Formula & System & Method & Remark & Result \\
\hline
CH2CCHC(CH2)O* → CH2C(O)CHCCH* + H* on the Sc/Si-terminated ScSi(010) surface (lattice constants c < a < b) & - & harmonic transition-state theory on optB88-vdW//rev-vdW-DF2 & the same calculation in rev-vdW-DF2 missed its lab check on barriers & log10 of the forward rate constant in s⁻¹ (200 °C) 1.1; log10 of the forward rate constant in s⁻¹ (300 °C) 3.1; log10 of the forward rate constant in s⁻¹ (400 °C) 4.5; log10 of the backward rate constant in s⁻¹ (300 °C, per site at unit coverages) 3.2 \\
SiMe3Cl adsorbed on Si(111), with one H on each top Si atom & not dissociated, surface concentration 0.87E14 cm-2 & r2SCAN+rVV10 & - & net Bader charge on the adsorbate -0.01 e; vacuum level shift on adsorption -0.30 eV \\
interstitial O in amorphous In-Ga oxide (In:Ga = 1:2) & at a site where it rests at charge 0 as a peroxide ion, with O bonded to Ga at 1.90 Å, Ga at 1.97 Å, and O bonded to In at 2.15 Å, In at 2.26 Å & HISS & a learned potential made the glass; not checked against measurements, and a related check on crystals missed; a single hole may be bound too weakly; one site in one model & transition level below conduction band (0/-1) 1.06 eV; transition level below conduction band (-1/-2) 2.13 eV; transition level above valence band (0/-1) 2.90 eV; transition level above valence band (-1/-2) 1.82 eV \\
CuAu-type InGaAs2 & V_In-H_i associate, ordered alloy, lowest-energy configuration for each charge state & DD-r2SCAN & not checked against measurements & transition level above valence band (-1/-2) 0.45 eV; pressure coefficient of the transition level's height above the valence band (-1/-2) 4 meV/GPa; pressure coefficient of the transition level's depth below the conduction band (-1/-2) 96 meV/GPa \\
water-solvated [Hf(NCS)(OH)3(H2O)2] complex & distorted octahedral, singlet, ligand bound by 1 N; ligand, in any protonation state: thiocyanate & B3LYP-D4/C-PCM with no outer waters & - & bond length from Hf to the ligand's N 2.219 Å; shortest bond length from Hf to hydroxide 1.994 Å; longest bond length from Hf to hydroxide 2.011 Å; bond length from Hf to water 2.331 Å \\
atomic H on CO-precovered Ru(0001) (5.9 CO/nm²) & slab cell with a surface area of 1.02 nm² & RPBE//rev-vdW-DF2 & the same calculation in rev-vdW-DF2 missed its lab check on clean surfaces & formation energy (against H2(g)) -0.34 eV; change in adsorption energy from the clean surface (positive if weaker) 0.13 eV \\
gas-phase dissociation C6F14⁻ (much stretched) → CF3CFCF2CF2CF2CF3 + F⁻ & parent molecule: perfluorohexane & ωB97M-V//ωB97X-D3(BJ) & not checked against measurements & dissociation energy at 0 K 1.68 eV \\
amorphous mixed oxide of indium, gallium and zinc in the atomic proportions 1:2:1 & O atom (bonded to 4 In; 2.58 Å from the defect) at an O vacancy (charge +2; the missing O was bonded to 2 In and 1 Ga; nearest metals Ga at 2.0 Å, In at 2.0 Å, In at 2.9 Å, In at 3.4 Å and Ga at 3.5 Å) & LAK on r2SCAN geometries & such values missed their lab check; a learned potential made the glass; includes a lasting rearrangement of the glass; the sign means little, as η is near 1 & quadrupole coupling C_Q of ¹⁷O -3.26 MHz \\